According to r²SCAN+U, CoCrF6 (P-1) has a ferromagnetic stabilization energy relative to the lowest competing magnetic order of -72.2 meV per magnetic atom. According to r²SCAN, Mn2TlAsTe (I4mm) has a ferromagnetic stabilization energy relative to the lowest competing magnetic order of -393 meV per magnetic atom. According to r²SCAN+U, CuFeVO5 (C2/c) has a ferromagnetic stabilization energy relative to the lowest competing magnetic order of -71 meV per magnetic atom. At the r²SCAN level, FeIr3 (Pm-3m) shows a ferromagnetic stabilization energy relative to the lowest competing magnetic order of -53 meV per magnetic atom. According to r²SCAN+U, Cs2LiCr3F10 (C2/m) (remark: the magnetic order is undecided) has a ferromagnetic stabilization energy relative to the lowest competing magnetic order of -103.6 meV per magnetic atom. At the r²SCAN level, Ba3SrCuO5 (Cmcm) shows a ferromagnetic stabilization energy relative to the lowest competing magnetic order of -76.2 meV per magnetic atom.